DFT results

At the DD-PBE0 + transition-state theory with r2SCAN prefactors level, oxygen vacancy in amorphous indium–gallium–zinc oxide (In:Ga:Zn atomic ratio 1:4:1) (174-atom sample no. 6) (remark: a learned potential made the glass; not checked against measurements; the highest saddle's energy is only estimated) shows an E$_a$(D) of the defect (q = +2, 100–400 °C) of 1.73 eV and a log10 D$_0$ (cm²/s), q = +2, 100–400 °C of -1.6.
According to PW6B95-D3(BJ)//ωB97X-D3(BJ), the gas-phase oxidative addition Ru(chd)(CO)2 + SiH2Cl2 → RuH(SiHCl2)(chd)(CO)2 (chd: 1,3-cyclohexadiene) (remark: the same calculation in ωB97M-V missed its lab check on transition metals' reaction enthalpies; a species has a lower, rearranged form; the bond is only partly broken in the product) has a molar reaction enthalpy Δ$_r$H at T = 298 K of -119.4 kJ mol⁻¹.
At the optB88-vdW//r2SCAN+rVV10 level, (cyclopentadienyl)trimethoxohafnium adsorbed on Mo (110), bare (1.12 nm² cell) (remark: not checked against measurements) shows an adsorption energy for molecular (undissociated) adsorption, negative if favourable of -3.00 eV.
At the rev-vdW-DF2 level, Ge in place of one Si atom in the top plane of the Si-terminated NiSi2(111) surface shows a Ge height above the topmost atoms of the clean surface of 0.25 angstrom, an off-site relaxation distance of germanium of 0.25 angstrom, a shortest Ge–Ni distance of 2.45 angstrom, a shortest Ge–Si distance of 2.77 angstrom, a q$_{Bader}$(Ge) of 0.23 e and a Δr$_{max}$ (host atoms) of 0.03 angstrom.
According to LAK on r2SCAN geometries, an O atom (bonded to 4 Zn; 3.58 Å from the defect) at interstitial H (charge -1; as a hydroxyl; nearest metals Zn at 2.5 Å, In at 2.5 Å, Zn at 2.6 Å, Zn at 2.6 Å and In at 2.7 Å) in amorphous InGaZnO_x (In/Ga/Zn molar ratio 1/1/4) (remark: such values missed their lab check; a learned potential made the glass; it may ionize in a larger cell; metals trap two of the electrons, and in HSE06 such forms are almost never as stable as charge +1; includes a lasting rearrangement of the glass) has a ¹⁷O QCC (C_Q) of 2.41 MHz.
At the r2SCAN+rVV10 level, the 180° polarization domain wall on the (010) plane of orthorhombic Hf$_{0.5}$Zr$_{0.5}$O$_2$ (space group No. 29, Pca2_1) (with the tetragonal pattern reversed and the polar layers in register, which is locally Pbca, cations ordered in planes that alternate along c, at +2% biaxial strain across the polar axis) shows a mean bond length d$_{av}$ of Hf away from the domain wall of 2.164 angstrom, a mean bond length d$_{av}$ of Zr away from the domain wall of 2.180 angstrom, an average bond length of Hf at the domain wall of 2.161 angstrom, an average bond length of Zr at the domain wall of 2.176 angstrom, a mean Hf bond length at the transition state for domain-wall motion of 2.174 angstrom and a mean Zr bond length at the transition state for domain-wall motion of 2.178 angstrom.
According to PBE0-D4//rev-vdW-DF2, crystalline Re(C$_5$H$_5$)(CO)$_3$ (molecular crystal, space group P21/c, 4 formula units per primitive cell, hypothetical packing copied from the Mn analogue) (remark: the same calculation in rev-vdW-DF2 missed its lab check on differences between like compounds; melting and decomposition are ignored; this method overstates metal-organics' vapor pressures, on average over tenfold; a very soft mode may overstate the entropy and pressure) has a log₁₀[p$_{vap}$(25 °C)/Pa] of 0.9, a log₁₀[p$_{vap}$(75 °C)/Pa] of 3.0, a log₁₀[p$_{vap}$(125 °C)/Pa] of 4.5 and a sublimation point at 1 Torr of 326 K.
According to transition-state theory on ωB97M-V//r2SCAN+rVV10, MoO2Cl2 adsorbed on a full inhibitor layer of ethanol (bound by EtOH + OH* → C2H5O* + H2O; 4.5 per nm²), less one molecule per cell, on hydroxylated m-ZrO$_2$(-111) with 4.5 × 10¹⁴ bridging OH/cm² (1.33 nm² cell, gas at 10 Pa) (remark: not checked against measurements; with estimated vibrations) has a log10 θ$_{eq}$ of the intact molecule at 400 °C, neglecting reactions of 0.0.